First-principles data

| Crystal | Symmetry | System | experiment | Theory | Result |
|---|---|---|---|---|---|
| BaLiCuAs2 | P4/nmm, No. 129 | - | - | DFT-PBEsol | calculated energy gap 0.00 eV |
| ZrNb2Mo (110) surface | P4/mmm, No. 123 | d_slab = 4.6 Å | - | DFT-HSE06 | calculated energy gap 0.00 eV |
| NaNiO2 (010) surface | Pmmn, No. 59 | d_slab = 11.3 Å | - | BEEF-vdW | calculated energy gap 0.00 eV |
| rock-salt MgSe | Fm-3m, No. 225 | - | MgSe (zincblende, F-43m): band gap = 4.0 eV | BEEF-vdW | calculated largest spacing between adjacent energy levels near the Fermi level 1.936 eV; calculated E_gap (HOMO-LUMO) 1.936 eV |
| BaPd2Al (100) surface | Pmmn, No. 59 | d_slab = 8.6 Å | - | PET-MAD-S 1.6 (machine-learned potential) | surface energy per unit area 1.00 J m⁻² |
| Cd4Se3Te | Cm | - | - | LAK | directionally averaged hole effective mass (harmonic mean) 0.316 m_e |
| Pd2Sn4Sb | R-3m | Ag substituting for Pd, 1 in 8 | - | PBEsol+DMFT | largest long-lived d-shell local moment in the paramagnetic state 0.016 μ_B; instantaneous d-shell moment (maximum over sites) 0.702 μ_B |
| La3Ni4Si2 (010) surface | C2/m, No. 12 | d_slab = 6.0 Å | - | DFT-r2SCAN | DOS within ~0.2 eV of EF 0.913 states/eV per atom |